Si7C (space group P-43m), -1.5% biaxial strain in the (001) plane by r2SCAN meta-GGA -> cell volume per atom 16.9 Å3/atom
tetragonal SnTi2N2O (space group I4mm) by DFT (PBE) -> cell volume per atom 13.4 Å3/atom
orthorhombic YMgGe (space group Cmcm) by MACE-MPA-0 (machine-learned potential) -> cell volume per atom 22.5 Å3/atom
tetragonal Sr2HfSnO6 (space group P4/mmm) by DFT (PBEsol) -> cell volume per atom 13.6 Å3/atom